First-principles data

When Bi substituting for Te (site 3 of 4) in TaMo3S4Te4 in Pm (1 in 8) is calculated with r2SCAN+rVV10, the lattice constant a is 5.826 Å, the lattice constant b is 3.347 Å, the lattice constant c is 13.81 Å, the mean distance from the doped site to its 3 nearest neighbours is 2.928 Å and the change in volume per atom is 0.091 %.
We ran DFT (r2SCAN) on Al₂Pd₅ in C2/c, monoclinic and found that its lattice constant a is 12.55 Å, its lattice constant b is 4.550 Å, its lattice constant c is 7.215 Å, its density is 9.526 g/cm³, its mean distance to the nearest neighbour is 2.539 Å and its β of the conventional cell is 97.15 °.
We ran DFT (r2SCAN) on SnZrMg in P4/nmm, tetragonal and found that its lattice constant a is 4.133 Å, its lattice constant c is 7.790 Å, its density is 5.847 g/cm³, its mean distance to the nearest neighbour is 2.913 Å and its shortest distance between two atoms is 2.908 Å.
When a zirconium atom occupying a lead lattice site in macedonite (TiPbO₃) (1/8 substitution) is calculated with DFT (r2SCAN), the lattice constant a is 3.823 Å, the lattice constant c is 4.503 Å, the mean distance from the doped site to its 8 nearest neighbours is 2.271 Å and the change in volume per atom is -0.668 %.
We ran hybrid DFT (HSE06) on K substituting for Cs (site 1 of 3) in Cs3RbAg2Bi2 in Pm (8.33% K) and found that its lattice constant a is 7.152 Å, its lattice constant b is 6.908 Å, its lattice constant c is 7.361 Å, its mean distance from the doped site to its 15 nearest neighbours is 4.207 Å and its change in volume per atom is -1.134 %.
When a bromine atom occupying a chlorine lattice site in LiH₃N₃C₃O₃Cl in R3m, rhombohedral (1/4 substitution) is calculated with hybrid DFT (HSE06), the lattice constant a is 7.742 Å, the lattice constant c is 10.21 Å, the mean distance from the doped site to its 3 nearest neighbours is 2.190 Å and the change in volume per atom is 2.466 %.
We ran DFT (r2SCAN) on a titanium atom occupying a hafnium lattice site in Al₂CuHf in P4/mmm, tetragonal (1/8 substitution) and found that its lattice constant a is 3.995 Å, its lattice constant c is 3.927 Å, its mean distance from the doped site to its 12 nearest neighbours is 2.771 Å and its change in volume per atom is -1.037 %.
When Ruddlesden–Popper V₂Sr₃O₇ is calculated with DFT (r2SCAN), the lattice constant a is 3.813 Å, the lattice constant c is 20.25 Å, the density is 5.378 g/cm³, the mean distance to the nearest neighbour is 2.082 Å and the mean distance from Sr to its 9 nearest neighbours is 2.666 Å. When it is measured, a = 3.839, c = 20.25 Å (tetragonal, polycrystal, powder X-ray diffraction).
When a zinc atom occupying an aluminum lattice site in TaAlPb₂O₆ in Fm-3m, cubic (1/4 substitution) is calculated with DFT-PBEsol, the lattice constant a is 7.866 Å, the mean distance from the doped site to its 6 nearest neighbours is 2.046 Å and the change in volume per atom is 1.493 %.
We ran DFT (r2SCAN) on an iridium atom occupying a platinum lattice site in Pt₃Sc₃Mg₂ in P6₃/mcm, hexagonal (1/12 substitution) and found that its lattice constant a is 7.992 Å, its lattice constant c is 5.464 Å, its mean distance from the doped site to its 9 nearest neighbours is 2.789 Å and its change in volume per atom is -0.272 %.
We ran DFT (r2SCAN) on Cu substituting for Nb in A15 Nb3Al in Pm-3n (1 in 24) and found that its lattice constant a is 5.167 Å, its mean distance from the doped site to its 14 nearest neighbours is 3.008 Å and its change in volume per atom is -0.888 %.
When a cesium atom occupying a potassium lattice site in KBrF₆ in R-3m, rhombohedral (1/8 substitution) is calculated with hybrid DFT (HSE06), the lattice constant a is 7.782 Å, the lattice constant c is 7.621 Å, the mean distance from the doped site to its 12 nearest neighbours is 3.179 Å and the change in volume per atom is 3.185 %.
We ran DFT (r2SCAN) on Ga₄In₃As₇ in R3, rhombohedral and found that its lattice constant a is 10.94 Å and its lattice constant c is 10.15 Å.
We ran DFT-PBEsol on a titanium atom occupying an iron lattice site in epsilon-FeSi in P2₁3, cubic (1/16 substitution) and found that its lattice constant a is 4.435 Å, its mean distance from the doped site to its 13 nearest neighbours is 2.579 Å and its change in volume per atom is 2.170 %.
We ran DFT (r2SCAN) on Ir₈W in I4/mmm, tetragonal and found that its lattice constant a is 8.189 Å and its lattice constant c is 3.851 Å.
When a phosphorus atom occupying a sulfur lattice site (next to 1 Pd and 2 Sn) in SnPdS₄ in C2/m, monoclinic (1/36 substitution) is calculated with r2SCAN+D3(BJ), the lattice constant a is 11.12 Å, the lattice constant b is 3.618 Å, the lattice constant c is 6.193 Å, the mean distance from the doped site to its 3 nearest neighbours is 2.500 Å and the change in volume per atom is -0.484 %.
When BiPd₂O₄ in P-1, triclinic is calculated with DFT (r2SCAN), the lattice constant a is 5.734 Å, the lattice constant b is 6.070 Å and the lattice constant c is 6.440 Å.
When Ir₂USi₂ in I4/mmm, tetragonal is calculated with DFT-PBEsol, the lattice constant a is 3.990 Å and the lattice constant c is 9.998 Å.
When In substituting for Cr in NbCrN in P4/nmm (1 in 8) is calculated with DFT (r2SCAN), the lattice constant a is 3.031 Å, the lattice constant c is 7.468 Å, the mean distance from the doped site to its nearest neighbour is 2.360 Å and the change in volume per atom is 3.017 %.
When CdAg₂SiSe₄ in I-42m, tetragonal is calculated with DFT (r2SCAN), the lattice constant a is 5.839 Å and the lattice constant c is 12.06 Å.
When Ta substituting for Sc (14-fold site) in Mg5Sc3 in Cmmm (1 in 12) is calculated with DFT (r2SCAN), the lattice constant a is 7.274 Å, the lattice constant b is 9.989 Å, the lattice constant c is 4.966 Å, the mean distance from the doped site to its 14 nearest neighbours is 3.228 Å and the change in volume per atom is -2.042 %.
We ran hybrid DFT (HSE06) on TiAl₂PbO₆ in C2/c, monoclinic and found that its lattice constant a is 8.715 Å, its lattice constant b is 11.09 Å and its lattice constant c is 6.132 Å.
We ran DFT (r2SCAN) on a phosphorus atom occupying a sulfur lattice site (site 2 of 2) in ordered Cd₀.₅Hg₀.₅S in Pna2₁, orthorhombic (1/16 substitution) and found that its lattice constant a is 7.214 Å, its lattice constant b is 8.327 Å, its lattice constant c is 6.840 Å, its mean distance from the doped site to its 4 nearest neighbours is 2.474 Å and its change in volume per atom is -0.161 %.
When a chromium atom occupying a cobalt lattice site (site 2 of 2) in Co₂B₂O₅ in P-1, triclinic (1/8 substitution) is calculated with hybrid DFT (HSE06), the lattice constant a is 3.192 Å, the lattice constant b is 6.146 Å, the lattice constant c is 9.212 Å, the mean distance from the doped site to its 6 nearest neighbours is 1.993 Å and the change in volume per atom is -0.238 %.